Computed values

Q: What does PBEsol give for Ta2NbCN2 in #156?
A: The B0 is 333 GPa.

Task: estimate the r2SCAN result for NbC in #194.
Answer: B0 307 GPa
When NbC (Fm-3m) is measured, the bulk modulus is 296 GPa.

Q: What does PBEsol give for LiCa3 in #221?
A: The B0 is 16 GPa.

Q: What does PBEsol give for CaPb2P2 in P-3m1?
A: The B0 is 34 GPa.

Q: What does PBEsol give for ZrNi2Ga in #225 (constrained to the TiNi2Ga lattice)?
A: The B0 is 276 GPa.

Task: estimate the PET-OMAD-S (machine-learned potential) result for Ba3Sr in Fm-3m.
Answer: B0 9 GPa

Task: estimate the PBEsol result for L10 CuPd.
Answer: B0 184 GPa

Q: What does PET-OMAD-S (machine-learned potential) give for rock-salt LiF?
A: The B0 is 86 GPa.
As measured, it has a bulk modulus of 67.1 GPa (NaCl structure, 298 K, adiabatic).

Task: estimate the PBEsol result for HfNbC2 in #123 ((1,1) superlattice).
Answer: B0 285 GPa

Q: What does PBEsol give for ScInN2 in #115?
A: The B0 is 141 GPa.

Task: estimate the PBEsol result for MgZn2SSe2 in #119.
Answer: B0 63 GPa

Q: What does r2SCAN give for NbTaC2 in #129?
A: The B0 is 326 GPa.

Task: estimate the PBEsol result for γ-VH2 in Fm-3m.
Answer: B0 191 GPa

Q: What does PET-MAD-S 1.6 (machine-learned potential) give for ScIrSi3 in #107?
A: The B0 is 134 GPa.

Q: What does PET-OMAD-S (machine-learned potential) give for 2H-AgInO2 in #194?
A: The B0 is 120 GPa.

Task: estimate the PET-OMAD-S (machine-learned potential) result for CsRbF2 in #123.
Answer: B0 26 GPa

Task: estimate the LDA result for CsCl-type PdMg.
Answer: B0 115 GPa

Q: What does PET-OMAD-S (machine-learned potential) give for half-Heusler YPdBi?
A: The B0 is 82 GPa.

Task: estimate the PBEsol result for BeHg3S4 in #215.
Answer: B0 68 GPa

Q: What does PBEsol give for SnSi3 in #156 (-0.8% (0001) biaxial strain)?
A: The B0 is 78 GPa.

Task: estimate the r2SCAN result for VWSi4 in #65.
Answer: B0 210 GPa

Q: What does r2SCAN give for Ta3Ru2W in #123?
A: The B0 is 265 GPa.

Task: estimate the r2SCAN result for PdAuSnSb in #156.
Answer: B0 100 GPa

Q: What does r2SCAN give for NiAs-type ScTe?
A: The B0 is 66 GPa.